First-principles data

gaseous Ta(NtBu)(NH2)⁻, doublet, anion of: amido(tert-butylimido)tantalum; ωB97X-D3(BJ); Ta Hirshfeld charge -0.11 e; Hirshfeld charge of the tert-butylimido group -0.59 e; net Hirshfeld charge on the amido (NH2) group -0.30 e; Ta Hirshfeld spin population 1.01; Hirshfeld ρ_spin(NtBu) -0.01; Hirshfeld spin on NH2 0.01
gaseous TaF4(NCO), name: tetrafluoro(isocyanato)tantalum; ωB97X-D3(BJ); Ta Hirshfeld charge 1.01 e; lowest Hirshfeld partial charge on any F atom -0.23 e; maximum Hirshfeld atomic charge q_max(F) -0.20 e; Hirshfeld charge on the isocyanato ligand -0.15 e
gaseous TaCl4(StBu)⁺, doublet, cation of: (tert-butanethiolato)tetrachlorotantalum; ωB97X-D3(BJ); Ta Hirshfeld charge 0.61 e; lowest Hirshfeld partial charge on any Cl atom -0.06 e; maximum Hirshfeld atomic charge q_max(Cl) 0.03 e; Hirshfeld charge on the tert-butanethiolato ligand 0.48 e; Ta Hirshfeld spin population 0.00; minimum Hirshfeld spin population on any Cl atom 0.00
gaseous TaFCl⁻, triplet, anion of: chlorofluorotantalum; ωB97X-D3(BJ) (remark: a ground state's spin is unsure); Ta Hirshfeld charge -0.34 e; F Hirshfeld charge -0.31 e; Cl Hirshfeld charge -0.36 e; Ta Hirshfeld spin population 1.99; F Hirshfeld spin population 0.00; Cl Hirshfeld spin population 0.01
gaseous TaCl5(NCMe), name: (acetonitrile)pentachlorotantalum; ωB97X-D3(BJ); Ta Hirshfeld charge 0.57 e; lowest Hirshfeld partial charge on any Cl atom -0.18 e; maximum Hirshfeld atomic charge q_max(Cl) -0.10 e; Hirshfeld charge on the acetonitrile ligand 0.27 e
gaseous Ta(O)Me2⁻, singlet, anion of: dimethyloxotantalum; ωB97X-D3(BJ); Ta Hirshfeld charge 0.18 e; O Hirshfeld charge -0.50 e; Hirshfeld fragment charge per coordinated methyl group -0.34 e
gaseous TaEtCl4⁻, doublet, anion of: tetrachloro(ethyl)tantalum; ωB97X-D3(BJ); Ta Hirshfeld charge 0.43 e; net Hirshfeld charge on the Et ligand -0.24 e; lowest Hirshfeld partial charge on any Cl atom -0.33 e; maximum Hirshfeld atomic charge q_max(Cl) -0.25 e; Ta Hirshfeld spin population 0.78; Hirshfeld spin population summed over the atoms of the ethyl ligand 0.04
gaseous TaHF4, name: tetrafluorohydridotantalum; ωB97X-D3(BJ); Ta Hirshfeld charge 0.93 e; H Hirshfeld charge -0.09 e; lowest Hirshfeld partial charge on any F atom -0.22 e; maximum Hirshfeld atomic charge q_max(F) -0.20 e
gaseous TaCl3(OMe)⁻, singlet, anion of: trichloro(methoxo)tantalum; ωB97X-D3(BJ); Ta Hirshfeld charge 0.19 e; Hirshfeld charge on each Cl atom -0.31 e; net Hirshfeld charge on the methoxide ligand -0.24 e
gaseous TaF4(NHtBu)⁻, doublet, anion of: (tert-butylamido)tetrafluorotantalum; ωB97X-D3(BJ); Ta Hirshfeld charge 0.60 e; lowest Hirshfeld partial charge on any F atom -0.36 e; maximum Hirshfeld atomic charge q_max(F) -0.30 e; Hirshfeld charge on the tert-butylamido ligand -0.29 e; Ta Hirshfeld spin population 0.79; minimum Hirshfeld spin population on any F atom 0.01
gaseous TaO(OH)3⁺, doublet, cation of: trihydroxooxotantalum; ωB97X-D3(BJ); Ta Hirshfeld charge 1.13 e; Hirshfeld atomic charge of the terminal O on the Ta centre -0.11 e; algebraically smallest sum of Hirshfeld atomic charges over one hydroxo ligand -0.02 e; max q_Hirshfeld(OH ligand) 0.00 e; Ta Hirshfeld spin population 0.03; Hirshfeld spin population on the terminal O atom bonded to the central Ta 0.91
gaseous TaOF2⁺, singlet, cation of: difluorooxotantalum; ωB97X-D3(BJ); Ta Hirshfeld charge 1.48 e; O Hirshfeld charge -0.24 e; Hirshfeld charge on each F atom -0.12 e
gaseous TaH⁻, quartet, anion of: tantalum monohydride; ωB97X-D3(BJ); Ta Hirshfeld charge -0.72 e; H Hirshfeld charge -0.28 e; Ta Hirshfeld spin population 2.96; H Hirshfeld spin population 0.04
gaseous Ta(NtBu)Br3⁻, doublet, anion of: tribromo(tert-butylimido)tantalum; ωB97X-D3(BJ); Ta Hirshfeld charge 0.36 e; Hirshfeld charge of the tert-butylimido group -0.39 e; lowest Hirshfeld partial charge on any Br atom -0.34 e; maximum Hirshfeld atomic charge q_max(Br) -0.29 e; Ta Hirshfeld spin population 0.81; Hirshfeld ρ_spin(NtBu) -0.01
gaseous TaMe2⁻, triplet, anion of: dimethyltantalum; ωB97X-D3(BJ) (remark: a ground state's spin is unsure); Ta Hirshfeld charge -0.23 e; Hirshfeld fragment charge per coordinated methyl group -0.38 e; Ta Hirshfeld spin population 1.96; Hirshfeld fragment spin population per methyl ligand 0.02
gaseous TaHF3⁺, singlet, cation of: trifluorohydridotantalum; ωB97X-D3(BJ); Ta Hirshfeld charge 1.30 e; H Hirshfeld charge -0.02 e; Hirshfeld charge on each F atom -0.09 e
gaseous Ta(NtBu)H3, name: (tert-butylimido)trihydridotantalum; ωB97X-D3(BJ); Ta Hirshfeld charge 0.63 e; Hirshfeld charge of the tert-butylimido group -0.17 e; Hirshfeld net atomic charge of each hydrogen atom bonded only to the central tantalum atom -0.15 e
gaseous Ta(NMe2)2⁺, singlet, cation of: bis(dimethylamido)tantalum; ωB97X-D3(BJ) (remark: a ground state's spin is unsure); Ta Hirshfeld charge 0.66 e; q_Hirshfeld per NMe2 ligand 0.17 e
gaseous TaCl3(OiPr), name: trichloro(isopropoxo)tantalum; ωB97X-D3(BJ); Ta Hirshfeld charge 0.58 e; Hirshfeld charge on each Cl atom -0.18 e; net charge on the O-i-Pr group from Hirshfeld population analysis -0.04 e; Ta Hirshfeld spin population 0.79; Hirshfeld spin density on each chlorine atom 0.05; Hirshfeld spin population on the isopropoxide ligand 0.04